vacancy-ordered double perovskite Rb2PtCl6, Cs on the Rb site, substituted fraction x = 1/8
functional: DFT (PBEsol)
lattice constant a: 9.925 Å
mean distance from the doped site to its 12 nearest neighbours: 3.556 Å
change in volume per atom: 1.226 %

NbSSe (P-6m2), neutral Nb vacancy (next to 6 Se), 24-atom cell, from the pure elements
functional: PBE+D3(BJ)
formation energy: 4.31 eV

CoNi3Si2 (Pmc2_1, no. 26), Ge on the Si site (next to 4 Co and 6 Ni), substituted fraction x = 1/8
functional: DFT (PBEsol)
density of states within about 0.4 eV of the Fermi level: 0.532 states/eV per atom

Eu2Cl3F (Pn-3m)
functional: SevenNet-l3i5 (machine-learned potential)
volume: 25.9 Å³ per atom

SnSi2Ge3 (P3m1, no. 156), neutral Sn vacancy (site 1 of 2), 36-atom supercell, referenced to the pure elements
functional: DFT (PBE)
formation energy: 1.38 eV

B3P2As (Imm2, no. 44), Te on the As site, substituted fraction x = 1/5
functional: WC
remark: doubtful: it includes the strain energy of another functional's geometry
substitution energy: 2.38 eV

CuTiGe(100) surface (Cmcm, no. 63), film thickness 5.6 Å
functional: DFT (PBE)
density of states within about 0.2 eV of the Fermi level: 0.879 states/eV per atom

GeS, Sb on the Ge site in a sheet, 25% Sb doping
functional: SCAN
remark: doubtful
work function: 4.27 eV

Ni2InSn (Fm-3m)
functional: vdW-DF-C09
density of states within about 0.2 eV of the Fermi level: 0.325 states/eV per atom
mean Fermi velocity: 7.941 10⁵ m/s

rock-salt CaS
functional: DFT (PBE)
calculated smallest direct gap: 3.201 eV
lab value: smallest direct gap = 5.34 eV (NaCl type, single crystal, 2 K, direct gap at X point)

In (I4/mmm, no. 139), neutral N interstitial, 27 atoms per supercell
functional: DFT (PBE)
largest shift of a host atom: 0.122 Å

HgTiN2 (P3m1), (11-20) surface, 5.1 Å film
functional: AM05
surface energy: 1.25 J/m²